First-principles data

According to r2SCAN, the (010) surface of RbTlZnSiTe4 (I222) has a surface energy of 0.18 J/m².
According to r2SCAN, CuNbMoO6 (Cm) has a magnetic moment per atom of 0.00 μB per atom.
At the r²SCAN+rVV10 level, the (201) CuS2 surface (Pnnm) shows a surface energy of 0.61 J/m².
According to r2SCAN, Ni3P2 (C2/m) has a crystal density of 6.76 g cm⁻³, an E_hull (compound itself excluded from the hull) of 73 meV/atom, a cohesive energy (E_coh) of 4.59 eV/atom and an electronic DOS g(EF) of 0.44 per eV per atom.
According to Boltzmann transport in two models of scattering (r²SCAN's bands fitted to HSE06's, with spin-orbit coupling), Sn3Ge (Pna2_1) (temperature: 300, bands: hse06, doping: 20) has a two-signed S(300 K) of 0.0 μV K⁻¹.
According to GW (G0W0 from r²SCAN), BP3O6N2 (C2) has a calculated band gap of 8.83 eV.
According to a learned potential, Reuss's bound at 300 K, on a structure that the potential relaxed and DFT didn't, Os4Te3Se5 (R3) has a Reuss bulk modulus at room temperature from a machine-learning interatomic potential of 156.6 GPa.
At the r²SCAN+rVV10 with the gap of HSE06, with independent particles level, Cd3Ge2Te3Se2 (R3m) shows a maximum principal index of refraction at λ = 1550 nm of 4.00.